formula & space group & system & theory & remark & result \\
\hline
N$_{8}$Sr$_{3}$ & P4/mmm, #123 & - & r²SCAN+rVV10 & - & bulk modulus 48 GPa \\
NiFeHfTi2Mo17S39 & P1 & (001) surface & RPBE & relaxed again to a volume 13% larger than its try's & adsorption energy of H by RPBE -0.18 eV; adsorption energy of OH by RPBE 0.00 eV; adsorption energy of H less that of OH by RPBE -0.18 eV \\
Lu2Mg3O6 & C2/c & - & HSE06 & - & calculated band gap 5.83 eV \\
CaSiSr & Pnma, #62 & - & HSE06 & - & calculated band gap 0.83 eV \\
CaHg$_{2}$O$_{2}$ & C2/m, #12 & - & HSE06 & - & calculated band gap 2.28 eV \\
KSc2Os & P4/nmm & - & r2SCAN & - & volume 35.8 Å³/atom \\
Cd$_{8}$CuHg$_{2}$MoSe$_{4}$Te$_{8}$ & Cm, #8 & - & r²SCANh & - & net moment 0.12 μB/atom \\
In2AlAs3 & Cmc21 & - & r²SCAN+rVV10 & - & density 5.10 g/cm³; energy above competing phases 6 meV/atom; cohesive energy 3.47 eV/atom \\